Computed values

r²SCAN+rVV10 predicts that triclinic C16H16BClFeO3 [P-1] has an energy of formation of -0.24 eV per atom.
r²SCAN+rVV10 predicts that orthorhombic Y6AuTe2 [Pnma] has an energy of formation of -0.95 eV per atom.